DFT (r2SCAN) predicts that BaZr₄Tc₃Sb (barium zirconium technetium antimonide) (space group I4/mmm) has an incompressibility of 67 GPa.
DFT-PBEsol predicts that a (210)-oriented surface of Mo₃Ir intermetallic (space group Pm3̄n) has a specific surface energy of 3.15 J/m^2.
DFT (r2SCAN) gives Li₃Sn intermetallic (space group Fm3̄m) a density of 3.27 g/cm^3, a decomposition energy (negative if stable) of 16 meV per atom, a crystal binding energy relative to isolated atoms of 2.41 eV per atom and an electronic density of states at the Fermi level N(EF) of 0.32 per eV per atom.
hybrid DFT (HSE06) predicts that vanadium(II) phosphate (space group R3̄m) has a highest magnetic moment on any atom of 2.20 μ_B, a magnetic polarization J of 0.00 T and a FM stabilisation energy against the most favourable competing order of -223 meV per magnetic atom.